Computed values

monoclinic CaP₇ in P2₁/c, No. 14 by r2SCAN + SOC (remark: The undoped crystal's own electrons and holes change the coefficient by 10 μV/K or more up to 10¹⁸ per cm³ at 900 K, and the second set's often at heavier doping and lower temperature too. Those values hang on the gap, and on giving electrons and holes the same relaxation time. r2SCAN usually makes a gap too narrow. HSE06 gives these bands a gap of 1.62 eV) -> 600 K thermoelectric power (TEP) without doping -238 uV/K, 900 K thermoelectric power (TEP) without doping -133 uV/K
orthorhombic Ca₃MoN₄ in Pmn2₁, No. 31, absolute temperature 300 K by DFT (r2SCAN) -> frequency ω at which the normalized cumulative κL of 100 nm grains reaches 50% 90 cm⁻¹, frequency ω at which the normalized cumulative κL of 100 nm grains reaches 90% 195 cm⁻¹
monoclinic NiTi₂O₅ in C2/c, No. 15, absolute temperature 300 K by r2SCAN+U -> 100 × F_cubic/F_harmonic at classical thermal displacements 15, four-phonon percentage of the total scattering rate of heat-carrying phonons 5, coherences' conductivity κC as a percentage of total lattice thermal conductivity 8
pyrochlore Nd₂Pt₂O₇, electrons by hybrid DFT (HSE06) -> peak thermoelectric power factor per relaxation time at 300 K 7.9 ×10¹⁰ W/(m K² s), peak thermoelectric power factor per relaxation time at 600 K 20 ×10¹⁰ W/(m K² s), peak thermoelectric power factor per relaxation time at 900 K 32 ×10¹⁰ W/(m K² s)
tetragonal Hf₃Pd₄Bi₂Sb₂ in I4̄2m, No. 121, absolute temperature 300 K by DFT (r2SCAN) -> κ_lat 5.9 W/(m·K), monoisotopic lattice thermal conductivity 5.9 W/(m·K), lattice thermal conductivity of a polycrystal with 100 nm grains 2.9 W/(m·K), lattice heat diffusivity 3.5 mm²/s, ρc_v 1.71 MJ/(m³ K), anharmonic phonon line width in % of frequency (heat-capacity-weighted average) 0.79
orthorhombic LiSi₂N₃ in Cmc2₁, No. 36 by DFT (r2SCAN) -> elastic tensor component C44 146 GPa, elastic tensor component C55 113 GPa, elastic tensor component C66 116 GPa
PbS3 in P21/m, electrons by r2SCAN + SOC (remark: The undoped crystal's own electrons and holes change the coefficient by 10 μV/K or more up to 10¹⁸ per cm³ at 600 K and up to 10¹⁹ at 900 K, and the second set's often at heavier doping and lower temperature too. Those values hang on the gap, and on giving electrons and holes the same relaxation time. r2SCAN usually makes a gap too narrow. HSE06 gives these bands a gap of 0.60 eV) -> Seebeck coefficient at 900 K and a carrier concentration of 1e+18 cm⁻³ -42 uV/K, Seebeck coefficient at 900 K and a carrier concentration of 1e+19 cm⁻³ -225 uV/K, Seebeck coefficient at 900 K and a carrier concentration of 1e+20 cm⁻³ -196 uV/K, Seebeck coefficient at 900 K and a carrier concentration of 1e+21 cm⁻³ -87 uV/K
trigonal HgCdS₂ in P3m1, No. 156, holes by r2SCAN + SOC (remark: The undoped crystal's own electrons and holes change the coefficient by 10 μV/K or more up to 10¹⁸ per cm³ at 600 K and up to 10¹⁹ at 900 K, and the second set's often at heavier doping and lower temperature too. Those values, of which some even have their sign reversed, hang on the gap, and on giving electrons and holes the same relaxation time. r2SCAN usually makes a gap too narrow. HSE06 gives these bands a gap of 1.17 eV) -> Seebeck coefficient at 600 K and a carrier concentration of 1e+18 cm⁻³ 593 uV/K, Seebeck coefficient at 600 K and a carrier concentration of 1e+19 cm⁻³ 454 uV/K, Seebeck coefficient at 600 K and a carrier concentration of 1e+20 cm⁻³ 262 uV/K, Seebeck coefficient at 600 K and a carrier concentration of 1e+21 cm⁻³ 109 uV/K
LiGaSiO4 in R3 by DFT (r2SCAN) -> electronic contribution to the dielectric constant 2.68, ε_ionic 3.06, index of refraction (n) 1.64, Δn 0.020, below-gap reflectance 0.058, electronic polarizability αe 6.96 Å³ per formula unit
rhombohedral AuOF in R3̄, No. 148 by r2SCAN + SOC (remark: The holes are so heavy that they may hop rather than move in bands, which the calculation assumes) -> ratio of a-axis electrical conductivity to relaxation time at 900 K without doping 8.3e-05 ×10¹⁸ per Ω m s, intrinsic σ/τ along c at 900 K 0.00012 ×10¹⁸ per Ω m s
orthorhombic boron thiophosphate in I222, No. 23, electrons by r2SCAN + SOC -> Seebeck coefficient at 900 K and a carrier concentration of 1e+18 cm⁻³ -695 uV/K, Seebeck coefficient at 900 K and a carrier concentration of 1e+19 cm⁻³ -497 uV/K, Seebeck coefficient at 900 K and a carrier concentration of 1e+20 cm⁻³ -301 uV/K, Seebeck coefficient at 900 K and a carrier concentration of 1e+21 cm⁻³ -127 uV/K
monoclinic TeSe₅ in C2, No. 5, holes by r2SCAN + SOC (remark: The undoped crystal's own electrons and holes change the coefficient by 10 μV/K or more up to 10¹⁸ per cm³ at 900 K, and the second set's often at heavier doping and lower temperature too. Those values hang on the gap, and on giving electrons and holes the same relaxation time. r2SCAN usually makes a gap too narrow. HSE06 gives these bands a gap of 1.28 eV) -> Seebeck coefficient at 900 K and a carrier concentration of 1e+18 cm⁻³ 456 uV/K, Seebeck coefficient at 900 K and a carrier concentration of 1e+19 cm⁻³ 513 uV/K, Seebeck coefficient at 900 K and a carrier concentration of 1e+20 cm⁻³ 320 uV/K, Seebeck coefficient at 900 K and a carrier concentration of 1e+21 cm⁻³ 125 uV/K
SrZnSbF in P4/nmm by DFT (r2SCAN) (remark: without LO-TO splitting) -> highest phonon wavenumber at q = 0 (without LO–TO splitting) 263 cm⁻¹
rhombohedral KScO₂ in R3̄m, No. 166, absolute temperature 600 K by DFT (r2SCAN) -> κ_lat 4.7 W/(m·K), monoisotopic lattice thermal conductivity 4.7 W/(m·K), lattice thermal conductivity of a polycrystal with 100 nm grains 3.9 W/(m·K), lattice heat diffusivity 1.6 mm²/s, ρc_v 2.88 MJ/(m³ K), anharmonic phonon line width in % of frequency (heat-capacity-weighted average) 4.6
akimotoite (magnesium metasilicate), absolute temperature 300 K by DFT (r2SCAN) -> a-axis phonon thermal conductivity κph 28 W/(m·K), lattice thermal conductivity κl in the b direction 28 W/(m·K), κL along c 20 W/(m·K); vs measured: MgSiO3 (enstatite, Pbca): thermal conductivity = 4.34 W/(m K) (293 K), thermal conductivity = 4.5 W/(m K) (298 K, average of literature measurements, mostly 20-35 C)
Bi2Ge3S6 in C2/m by DFT (r2SCAN) (remark: has imaginary modes) -> electronic contribution to the dielectric constant 13.5, index of refraction (n) 3.68, Δn 0.307, below-gap reflectance 0.328, electronic polarizability αe 51.3 Å³ per formula unit, frequency of the highest polar LO mode 298 cm⁻¹
orthorhombic Sr₃Al₂N₄ in Pnna, No. 52, absolute temperature 600 K by DFT (r2SCAN) -> median free path of the heat carriers 3.3 nm, median phonon group velocity (heat-carrying modes) 3.0 km/s, median phonon lifetime (heat-carrying modes) 1.8 ps
SnVO(PO4) in P-1, at 300 K by r2SCAN+U -> κ_lat 2.5 W/(m·K), monoisotopic lattice thermal conductivity 2.5 W/(m·K), lattice thermal conductivity of a polycrystal with 100 nm grains 2.0 W/(m·K), lattice heat diffusivity 1.1 mm²/s, ρc_v 2.30 MJ/(m³ K), anharmonic phonon line width in % of frequency (heat-capacity-weighted average) 2.8
orthorhombic CaMg₂ZnF₈ in Cmmm, No. 65, absolute temperature 300 K by DFT (r2SCAN) -> median free path of the heat carriers 12 nm, median phonon group velocity (heat-carrying modes) 3.1 km/s, median phonon lifetime (heat-carrying modes) 3.5 ps
Li2ZnGeO4 in Pmn21 by hybrid DFT (HSE06) -> electronic contribution to the dielectric constant 2.96, index of refraction (n) 1.72, Δn 0.071, below-gap reflectance 0.070, electronic polarizability αe 8.08 Å³ per formula unit
orthorhombic Sr₃CaO₄ in Cmmm, No. 65, O 1s core level by hybrid DFT (HSE06) -> binding energy below the valence band edge 525.81 eV
cubic Na₂Ca₃Al₂F₁₄ in I2₁3, No. 199 by DFT (r2SCAN) (remark: signs depend on the cell's orientation) -> piezoelectric stress coefficient e14 0.14 C m⁻²
tetragonal Cu₄Si in I4/m, No. 87 by DFT (r2SCAN) -> energy of the highest-frequency phonon mode 37 meV
tetragonal CsAuBr₃ perovskite in I4/mmm, No. 139 by r2SCAN and r2SCAN+rVV10 -> frequency of the highest polar LO mode 240 cm⁻¹